[r²SCAN] RuAl in No. 221, under a constant hydrostatic tension of 2 GPa, in tension along [111], other stresses relaxed, stress and strain counted from the hydrostatic state (remark: run without spin, though a magnetic state lies lower at the highest stress): d(Ru–Al) of the most stretched bond at tensile strain ε = 0% = 2.589 Å, d(Ru–Al) of the most stretched bond at tensile strain ε = 1% = 2.615 Å, d(Ru–Al) of the most stretched bond at tensile strain ε = 2.5% = 2.654 Å, d(Ru–Al) of the most stretched bond at tensile strain ε = 5% = 2.719 Å, d(Ru–Al) of the most stretched bond at tensile strain ε = 7.5% = 2.784 Å, d(Ru–Al) of the most stretched bond at tensile strain ε = 10% = 2.848 Å